DFT results

| Formula | Symmetry | Case | Functional | Result |
|---|---|---|---|---|
| monoclinic LuAM | - | - | r²SCAN | incompressibility 151 GPa |
| As₃In₅Se₃ | Pmm2 | - | r²SCAN+rVV10 | density 5.39 g cm⁻³; signed distance to the hull of all other phases (positive above) 15 meV atom⁻¹; cohesive energy (E_coh) 3.26 eV/atom |
| Ca3Al2Si3S12 | Ia-3d | - | r²SCAN | modulus of rigidity 38 GPa; modulus of elasticity 97 GPa |
| GeP₂Se₂Zn₃ | P-4m2 | - | r²SCAN+rVV10, quasi-harmonic to first order | r²SCAN orientation-averaged coefficient of linear thermal expansion at 300 K 6.5 10⁻⁶/K; r2SCAN average linear TEC in the range 300–1000 K 7.2 10⁻⁶/K; r2SCAN Grüneisen parameter γ at 300 K 0.82; r2SCAN thermal pressure coefficient at 300 K 1.47 MPa/K; α_a (300 K, r2SCAN) 6.0 10⁻⁶/K; coefficient of thermal expansion α_b in the b direction at 300 K calculated with r2SCAN 6.0 10⁻⁶/K |
| N₄Nb₂ScZr | R-3m | - | r²SCAN | net spin moment 0.00 μB per atom |
| Na₂Nb₃O₉Sn | P3c1 | - | r²SCAN | cell volume per atom 12.5 Å³ per atom |
| ordered OsGe₀.₇₅Si₀.₂₅ | R3 | - | Meep, on r²SCAN with the gap of HSE06 | wire-grid polarizer extinction ratio at 365 nm 47.5 dB; wire-grid polarizer transmittance at 365 nm 58 % |
| Ca2GeS4 | Pnma | - | r²SCAN+rVV10 | lattice thermal conductivity along the most conductive direction at 300 K (BTE, r2SCAN) 4.98 W m-1 K-1 |
| Cu₇Li₂Te₁₂V₃ | Cmm2 | - | r²SCANh | calculated energy gap 0.80 eV |
| NTaW₃ | P4/nmm | - | r²SCAN | enthalpy of formation -0.49 eV/atom |
| Li₄O₅U | I4/m | - | r²SCAN | modulus of rigidity 55 GPa; modulus of elasticity 137 GPa |
| Fe₂Mn₅ | Cmmm | - | r²SCAN | net spin moment 0.00 μB per atom |
| GePbTe₂ | R3m | - | r²SCAN+rVV10 | cell volume per atom 30.6 Å³ per atom |
| Mg16Cr3S19 | I4/mmm | - | r²SCAN | density 2.91 g cm⁻³; signed distance to the hull of all other phases (positive above) 8 meV atom⁻¹; cohesive energy (E_coh) 4.01 eV/atom; DOS at the Fermi level 0.07 per eV per atom |
| Sc2HfB6 | P6/mmm | - | phonons alone in r²SCAN, at 300 K | electron MFP at 300 K from r²SCAN 14.9 nm |
| Pb₃Sn | P6₃/mmc | - | PBEsol with the coupling to phonons | Sommerfeld coefficient 11.41 mJ/(mol K²) |
| N₂SmTi | Pmmn | double counting: following, bands: r2scan, kelvin: 600, wavelength: 5000 | r²SCAN+DMFT at 600 K with no U on the anions, paramagnetic, from the conductivity under 0.5 eV | ħω_p (DMFT, σ(ω) integrated from 0 to 0.5 eV) 3.92 eV |
| RaTe₃ | P-42₁m | - | r²SCAN+rVV10 | cell volume per atom 37.0 Å³ per atom |
| FeMn₃Te₄ | P-3m1 | - | r²SCAN | enthalpy of formation -0.38 eV/atom |
| SSe₅ | P2/c | temperature: 600, bands: hse06, carriers: electrons, doping: 19 | derived from AMSET without the carriers' screening of phonons (r²SCAN's bands fitted to HSE06's, with spin-orbit coupling), and from the phonons' Boltzmann equation (r²SCAN+rVV10) | ZT_max (n-type, T = 600 K, κ_ph scaled from 300 K) 2.10 |
| Sr2ThNb2WO12 | C2/c | - | r²SCAN | modulus of rigidity 33 GPa; modulus of elasticity 87 GPa |
| Ni7VO8 | Fm-3m | - | r²SCAN+U | cell volume per atom 9.3 Å³ per atom |
| Al₂MnNi | Fm-3m | ISPIN = 1 | r²SCAN | enthalpy of formation -0.31 eV/atom |
| O₆Re₂Sn | P-31m | - | HSE06 | calculated energy gap 1.15 eV |